DFT results

* Ga3NPAs (Imm2, no. 44), (010) slab, t_film = 7.4 Å: mBEEF EA 4.7 eV